KHg2AlS4 (I222) by r2SCAN+rVV10 -> average Bader volume of K 21.4 Å^3, average Bader volume of Hg 24.8 Å^3, average Bader volume of Al 5.2 Å^3, average Bader volume of S 31.2 Å^3
Li6CaCeO6 (P-31c) by r2SCAN -> ΔE_hull 44 meV per atom, energy of cohesion 4.81 eV/atom, calculated density 3.40 g/cm³